Calculations on the reaction [C4H9S]* + HfCp2Me2 → Me* + [C4H9S]Hf(C5H5)2Me (HfCp2Me2 = bis(cyclopentadienyl)dimethylhafnium) at a full inhibitor layer of butanethiol (bound by BuSH → C4H9S* + ½ H2; 5.7 per nm²) on bare Ru(0001) (1.57 nm² cell) with rev-vdW-DF2//r²SCAN+rVV10 (remark: not checked against measurements; an inhibitor lifts off the surface, over an unknown barrier; from a constrained structure, not a true saddle) yield a transition-state energy (relative to the separated reactants) of 6.46 eV and an activation barrier (from the adsorbed state) of 6.94 eV.
With rev-vdW-DF2//r²SCAN+rVV10, we obtain for bis(cyclopentadienyl)ruthenium adsorbed on hydroxylated α-cristobalite SiO2(101) (4.9 single silanols/nm²) (A = 1.63 nm² per cell) (remark: not checked against measurements) a molecular adsorption energy (negative if bound) of -0.69 eV.
Calculations on the reaction N-H* + Cu(dmap)2 → N-Cu(dmap)* + Hdmap (Cu(dmap)2 = bis(1-dimethylamino-2-propoxo)copper) on amorphous Si3N4 with 4.3 NH2 and 4.3 NH per nm² (2.33 nm² cell, gas at 10 Pa) with transition-state theory on HSE06-D3(BJ)//r²SCAN+rVV10 (remark: r2SCAN+rVV10 missed its lab check on sticking probabilities; its edge-sharing tetrahedra may be unusually reactive; one patch of a glass that a learned potential made; the slab has a lower form) yield a log10 of the net rate per site in s⁻¹, ignoring competing reactions (150 °C) of 3.3, a log10 of the net rate per site in s⁻¹, ignoring competing reactions (250 °C) of 3.8, a log10 of the net rate per site in s⁻¹, ignoring competing reactions (350 °C) of 2.9 and a log10 of the net rate per site in s⁻¹, ignoring competing reactions (450 °C) of 2.2.
With rev-vdW-DF2//r²SCAN+rVV10, we obtain for bis(tert-butylimido)bis(dimethylamido)molybdenum adsorbed on a-HfO2 with an OH site density of 6.7 sites/nm² (A = 2.39 nm² per cell) (remark: not checked against measurements; one patch of a glass that a learned potential made) a molecular adsorption energy (negative if bound) of -1.23 eV.